Calculated properties

ErPdBi (space group F-43m) by DFT (r2SCAN) → net spin moment 0.97 Bohr magnetons per atom
SrYAuS3 (space group Cmcm) by r2SCAN+SOC → cell volume per atom 22.8 Å³/atom
SrZn3In (space group I4mm) by DFT (r2SCAN) → formation energy per atom -0.28 eV per atom
Sc6In2CN (space group Fm-3m) by PET-OMAD-S (machine-learned potential) → cell volume per atom 17.7 Å³/atom